{"formula": "adsorbate cyclo[CCCHCHCH] on a RhAl(110) slab with Al and Rh both in the terminating layer", "xc": "RPBE//rev-vdW-DF2", "remark": "the same calculation in rev-vdW-DF2 missed its lab check", "formation energy (reference species: CH4(g), H2(g)) [eV]": 7.54}
{"formula": "atomic oxygen adsorbed on ruthenium (0001) with oxygen preadsorbed at 7.5 atoms/nm²", "case": "periodic surface cell of 1.59 square nanometres", "xc": "RPBE//rev-vdW-DF2", "remark": "the same calculation in rev-vdW-DF2 missed its lab check on clean surfaces", "formation energy (reference species: H2O(g), H2(g)) [eV]": 0.49}
{"formula": "CH2C(O)CHCO on Rh(111)", "xc": "RPBE//rev-vdW-DF2", "remark": "the same calculation in rev-vdW-DF2 missed its lab check", "E_form (ref. CH4(g), H2O(g), H2(g)) [eV]": 6.41}
{"formula": "H interstitial in amorphous In-Ga-Zn-O (In:Ga:Zn = 2:2:1)", "case": "mean over sites, Fermi level at the conduction band minimum, against ½H2", "xc": "r2SCAN meta-GGA", "remark": "a learned potential made the glass; not checked against measurements; some of its traps are shallow in r2SCAN, and may ionise in a larger cell", "ΔE_f (charge -1) [eV]": 0.79}
{"formula": "Mo(CO)4 adsorbed on Mo/N-terminated β-Mo2N(001)", "xc": "RPBE//rev-vdW-DF2", "remark": "the same calculation in rev-vdW-DF2 missed its lab check; a bond is so stretched that an adsorbate may be little more than its pieces; a ligand is bound by another atom than usual", "formation energy relative to Mo(s), CH4(g), H2O(g) and H2(g) [eV]": 7.18}
{"formula": "Hf(NH3)Br4 adsorbed on Hf/N-terminated HfN(100)", "xc": "rev-vdW-DF2", "remark": "this method missed its lab check; the program warned about an electronic state", "formation energy relative to Hf(s), HBr(g), NH3(g) and H2(g) [eV]": -11.11}
{"formula": "adsorbed Ta(HBr)(NH2) on ε-TaN(10-11) (N termination)", "xc": "optB88-vdW//rev-vdW-DF2", "remark": "the same calculation in rev-vdW-DF2 missed its lab check", "formation energy relative to Ta(s), HBr(g), NH3(g) and H2(g) [eV]": -1.38}
{"formula": "adsorbed SiBr on Mo(110) with preadsorbed Si at 14.3 atoms/nm²", "case": "periodic surface cell of 1.12 square nanometres", "xc": "r2SCAN+rVV10//rev-vdW-DF2", "remark": "the same calculation in rev-vdW-DF2 missed its lab check on clean surfaces", "E_form (ref. SiH4(g), HBr(g), H2(g)) [eV]": -1.34, "change in adsorption energy relative to the clean surface (positive = weaker binding) [eV]": 1.31}
{"formula": "cyclo[CCHCHCHCH] adsorbate on C54-structured TiSi2(111) with Si termination", "xc": "rev-vdW-DF2", "remark": "this method missed its lab check; the surface itself rearranges", "formation energy (reference species: CH4(g), H2(g)) [eV]": 5.61}
{"formula": "SiCl3 adsorbed on the O-precovered (7.7 nm⁻²), Co/Si-terminated CoSi(100) surface", "case": "periodic surface cell of 1.17 square nanometres", "xc": "rev-vdW-DF2", "remark": "this method missed its lab check on clean surfaces; the surface itself rearranges; the layer rearranges into a lower form than its reference; the layer has a lower arrangement that the search missed", "E_form (ref. HCl(g), SiH4(g), H2(g)) [eV]": -4.05, "change in adsorption energy relative to the clean surface (positive = weaker binding) [eV]": -0.20}
{"formula": "BCl2 on Cu(111)", "xc": "RPBE//rev-vdW-DF2", "remark": "the same calculation in rev-vdW-DF2 missed its lab check", "E_form (ref. HCl(g), BH3(g), H2(g)) [eV]": -1.07}
{"formula": "substitutional F on the O site in amorphous Ga-Zn-O (Ga:Zn = 1:5)", "case": "threefold O site in the pristine host with Ga at 1.80 Å and Zn at 1.89 and 1.98 Å, E_F = E_C, ½F2 and ½O2 as references", "xc": "HSE06 (relaxed in HSE06)", "remark": "a learned potential made the glass; not checked against measurements; one site in one model", "ΔE_f (charge +1) [eV]": -0.56}
{"formula": "MoBr on Si-terminated tetragonal MoSi2(112) in the presence of preadsorbed oxygen (12.1 × 10¹⁴ atoms/cm²)", "case": "periodic surface cell of 1.24 square nanometres", "xc": "r2SCAN+rVV10//rev-vdW-DF2", "remark": "the same calculation in rev-vdW-DF2 missed its lab check on clean surfaces; the surface itself rearranges; the layer rearranges into a higher form than its reference, and a lower one may exist; the layer has a lower arrangement that the search missed; may include a further rebuilding of the surface", "formation energy, ΔE_form, using solid Mo, HBr gas and H2 gas as references [eV]": -0.44, "change in adsorption energy relative to the clean surface (positive = weaker binding) [eV]": 1.30}
{"formula": "SiH2Cl on Ir(111)", "xc": "optB88-vdW//rev-vdW-DF2", "remark": "the same calculation in rev-vdW-DF2 missed its lab check", "E_form (ref. SiH4(g), HCl(g), H2(g)) [eV]": -2.38}
{"formula": "interstitial Cl in amorphous In-Ga-Zn oxide (In:Ga:Zn = 5:1:3)", "case": "at a site where it rests at charge -1 as a chloride ion, with Cl bonded to Zn at 2.49 Å, Zn at 2.72 Å, In at 2.74 Å, Fermi level at the conduction band minimum, against ½Cl2", "xc": "DD-PBE0", "remark": "a learned potential made the glass; not checked against measurements; one site in one model", "ΔE_f (charge -1) [eV]": -0.49}
{"formula": "Si-terminated HfSi(210) slab with SiCl adsorbed (bulk axes b < c < a)", "xc": "optB88-vdW//rev-vdW-DF2", "remark": "the same calculation in rev-vdW-DF2 missed its lab check; some starts fell apart, so it may be short-lived", "E_form (ref. SiH4(g), HCl(g), H2(g)) [eV]": -1.37}